Computed values

Formula; Space group; System; Method; Remark; Result
monoclinic HfO2; P21/c; Co on Hf's site, charge +2, spin 3/2, about C1 symmetry, nucleus: O with 3 Hf at 2.13 to 2.20 Å, 2.9 Å from the atom with the most spin; HSE06; "a lower, rearranged state exists; the ground state is unsure"; "isotropic hyperfine parameter a for ¹⁷O -16.7 MHz; ¹⁷O axial hyperfine parameter b with A∥ = a + 2b -39.8 MHz; quadrupolar coupling constant χ of oxygen-17 -12.6 MHz; nuclear quadrupole coupling asymmetry η 0.04; net unpaired spin inside the atomic Voronoi polyhedron 0.767 electrons; s-orbital spin population in the atom's PAW sphere 0.012 electrons"
alpha-quartz silica; #154; carbon–gallium defect pair (C_O–Ga_Si), charge -1, spin 1, about C1 symmetry, nucleus: O with 2 Si at 1.62 to 1.63 Å, 2.75 Å from the atom with the most spin; PBEsol on HSE06 geometries; -; "isotropic hyperfine parameter a for ¹⁷O -0.78 MHz; ¹⁷O axial hyperfine parameter b with A∥ = a + 2b -1.87 MHz; quadrupolar coupling constant χ of oxygen-17 -4.66 MHz; net unpaired spin inside the atomic Voronoi polyhedron 0.029 electrons"